SrPtO3 (Imma, no. 74), +2% biaxial strain in the (100) plane, other dimensions held / DFT (PBEsol) / E(ε) − E(0): 12.31 meV/atom / mean in-plane stress (negative in compression): 7.596 GPa
Na2SnTeO6 (R3, no. 146) / r2SCAN meta-GGA / εs: 7.4
WHfMo2S8 (P-6m2, no. 187) / vdW-DF-cx / heat of formation: -1.15 eV atom⁻¹
HgSnSTe (C2/m, no. 12), on the lattice of PbSnSTe / HISS / calculated band gap: 0.00 eV
Ge-III / HSE06 hybrid DFT / calculated band gap: 0.94 eV
Hf3Ru2Pt (P4/mmm, no. 123), on the lattice of Hf3Ru2Ni / DFT (PBEsol) / D(E) averaged from about 0.2 eV below to about 0.2 eV above EF: 0.641 states/eV per atom
Pt2NiIn (P4/mmm, no. 123) / DFT (PBEsol) / magnetic moment per atom: 0.15 μ_B/atom
GeSi4C (Imm2, no. 44) / PET-OMat-S (machine-learned potential) / lowest optical-branch frequency at the BZ center (negative for an imaginary mode): 119.2 1/cm
NbAl (Cm) / r2SCAN meta-GGA / EPC constant λ: 0.560 / electron MFP at 300 K: 2.362 nm
CsRbTe2 (Pmc21), -2% biaxial strain in the (001) plane / PET-OMat-S+D3(BJ) (machine-learned potential) / E(ε) − E(0): 3.056 meV/atom / mean in-plane stress (negative in compression): -0.622 GPa
Cu3AsSe4 (P-43m), at 1.5 GPa / HSEsol (remark: without LO-TO splitting) / highest optical phonon frequency at Γ: 260 1/cm
ordered Hf0.5Ti0.5Ru (Fm-3m, no. 225), +2.4% biaxial strain in the (001) plane, other dimensions held / DFT (PBEsol) (remark: doubtful) / mean Fermi speed: 4.407 10⁵ m/s
Hf2Ru (P-3m1, no. 164) / PBEsol+DMFT / maximum PM-phase persistent d-shell moment: 0.054 μ_B / highest instantaneous on-site magnetic moment of the d electrons: 1.494 μ_B / quasiparticle mass enhancement: 1.020
W2C3 (P63/mmc, no. 194) / vdW-DF-cx / D(E) averaged from about 0.2 eV below to about 0.2 eV above EF: 0.172 states/eV per atom
La4Ga3Si5 (Cm, no. 8) / HSE06 hybrid DFT / calculated band gap: 0.00 eV
rhombohedral LaGaO3, -1% uniaxial strain along [0001] / r2SCAN meta-GGA / E(ε) − E(0): 1.070 meV/atom / tension-positive uniaxial stress: -2.848 GPa